Calculated properties

With ωB97M-V//r²SCAN+rVV10, we obtain for octafluorocyclobutane adsorbed on fluorinated α-Al2O3(0001), with 15.3 bridging F per nm² (coverage 0.73 per nm², intact) (remark: not checked against measurements) an adsorption energy E_ads (negative = exothermic) of -0.32 eV.
With ωB97M-V//r²SCAN+rVV10, we obtain for pyridine adsorbed on dried amorphous SiO2, with strained, exposed Si and 1.4 free OH per nm² (molecularly adsorbed at 0.69 per nm²) (remark: the same calculation in r2SCAN+rVV10 missed its lab check; one small patch, and a learned potential made the glass; the surface is metastable, as it has a lower form) an adsorption energy E_ads (negative = exothermic) of -1.83 eV.
Calculations on NF₃ on Si(100)-(2×1) where every dimer carries one OH on one atom and one H on the other, the OH always on the same side of the row (molecularly adsorbed at 0.85 per nm²) with rev-vdW-DF2//r²SCAN+rVV10 (remark: not checked against measurements; at best metastable, as a reacted form is lower in r2SCAN+rVV10) yield an adsorption energy E_ads (negative = exothermic) of -0.15 eV.
Calculations on cyclo[C(CH3)CH2CH2CHCHCH] adsorbed on Mo(110) with RPBE//rev-vdW-DF2 (remark: the same calculation in rev-vdW-DF2 missed its lab check) yield an E_ads (negative if bound) of -0.74 eV and a formation energy relative to CH₄(g) and H₂(g) of 7.13 eV.
With rev-vdW-DF2, we obtain for W(NtBu)2(NMe2)2 adsorbed on Ru(0001), with a quarter layer of O in hcp hollows (2×2) (coverage 0.57 per nm², intact) (remark: not checked against measurements) an adsorption energy E_ads (negative = exothermic) of -2.59 eV.
Calculations on SiH₄ adsorbed on a β-Si₃N₄(0001) surface terminated with 6.0 OH nm⁻² and 6.0 NH nm⁻² (molecularly adsorbed at 0.67 per nm²) with r²SCAN+rVV10 (remark: not checked against measurements; the surface is metastable, as it has a lower form) yield an adsorption energy E_ads (negative = exothermic) of -0.28 eV.
Calculations on InCl₃/H/Si₀.₅Ge₀.₅(100)-(2×1) with 1 ML H, i.e. one H per surface dimer atom (molecularly adsorbed at 0.82 per nm²) with rev-vdW-DF2//r²SCAN+rVV10 (remark: not checked against measurements; one random arrangement of the alloy; counts from the monomer, though the vapour can be largely dimers; at best metastable, as a reacted form is lower in r2SCAN+rVV10) yield an adsorption energy E_ads (negative = exothermic) of -0.73 eV.
Calculations on HCl adsorbed on OH-terminated 4H-SiC(0001), with one OH on each top Si atom (molecularly adsorbed at 1.02 per nm²) with ωB97M-V//r²SCAN+rVV10 (remark: not checked against measurements; an idealized termination) yield an adsorption energy E_ads (negative = exothermic) of -0.29 eV.
With r²SCAN+rVV10, we obtain for GaMe3 adsorbed on fluorinated monoclinic HfO2(-111), with 18.3 F per nm² (molecularly adsorbed at 0.76 per nm²) (remark: not checked against measurements; the surface is metastable, as it has a lower form) an adsorption energy E_ads (negative = exothermic) of -0.60 eV.
Calculations on SiO adsorbed on the Al/Sc-terminated Al₃Sc(111) surface with r²SCAN+rVV10//rev-vdW-DF2 (remark: the same calculation in rev-vdW-DF2 missed its lab check) yield an E_ads (negative if bound) of -2.96 eV and a formation energy referenced to gas-phase H₂O, SiH₄ and H₂ of -1.21 eV.
Calculations on SiH₂Cl₂ adsorbed on the Si-terminated TaSi₂(101̄2) surface with optB88-vdW//rev-vdW-DF2 (remark: the same calculation in rev-vdW-DF2 missed its lab check; some starts fell apart, so it may be short-lived) yield an E_ads (negative if bound) of -0.73 eV and a formation energy referenced to gas-phase HCl, SiH₄ and H₂ of -2.38 eV.
Calculations on MoCl₅ precursor or reactant on a fluorinated monoclinic ZrO₂(1̄11) surface with 18.0 fluorine atoms per nm² (molecularly adsorbed at 0.75 per nm²) with rev-vdW-DF2//r²SCAN+rVV10 (remark: not checked against measurements; the surface is metastable, as it has a lower form; a bond of the surface opens) yield an adsorption energy E_ads (negative = exothermic) of -0.52 eV.